Computed values

- rhombohedral GaInZnO4 (R3m, no. 160), Sn at the In position, ordered structure, +1 charge state, defect concentration 1×10²⁰ cm⁻³, electron-phonon scattering neglected: HSE06 (partly with r²SCAN force constants) + T-matrix and Boltzmann transport (remark: the same calculation in r2SCAN missed its lab check on dopants that give free carriers; the defect's scattering is probably a little low; the real, disordered material conducts heat much less well) mean phonon-defect scattering rate from the force-constant change alone (0.5 THz) 0.0025 ns⁻¹, mean phonon-defect scattering rate from the force-constant change alone (1 THz) 0.035 ns⁻¹, mean phonon-defect scattering rate from the force-constant change alone (1.5 THz) 0.15 ns⁻¹, mean phonon-defect scattering rate from the force-constant change alone (2 THz) 0.44 ns⁻¹, mean phonon-defect scattering rate from the force-constant change alone (3 THz) 34 ns⁻¹, mean phonon-defect scattering rate from the force-constant change alone (4 THz) 13 ns⁻¹
- glassy Si2N2O, reaction Si-N + HBr → Si-Br + H-N of one molecule with one Si-N bond, one typical 1.75 Å Si–N bond, bonded neighbours: 2 O and 2 N for the target Si, 3 Si for the outgoing N, whose back-bonds lie at 131° and 132° to the bond: r²SCAN+rVV10 (remark: barely checked against measurements; a learned potential made the glass; probably about 0.2 eV too low, to judge by coupled cluster on molecules) transition-state energy (relative to the free gas and the empty glass) 2.95 eV, activation barrier (from the molecule's lowest state beside the bond) 1.51 eV
- monoclinic (P21/c) HfO2 with Sc on 6.25% of the cation sites and compensating vacancies on 1.56% of the O sites, clamped to the polar phase's (111) plane at +3% biaxial strain, in its own lowest orientation, one quasi-random Hf30Sc2O63 cell: r²SCAN+rVV10 effective coordination number of Sc 6.1, mean bond length of Sc 2.129 Å, effective coordination number of Hf 6.6, mean bond length of Hf 2.124 Å, effective coordination number of O 3.4, mean bond length of O 2.123 Å
- phenol adsorbed on α-cristobalite SiO2(101) with 2.4 OSiMe3 and 2.4 OH per nm², coverage 0.61 per nm², intact: r²SCAN+rVV10 (remark: distant slab atoms move, so it may depend on the cell's size; one of several forms of this termination) shortest hydrogen bond (O-H···O, from the surface's H to the acceptor) 1.75 Å, largest change in O-H bond length on adsorption 0.015 Å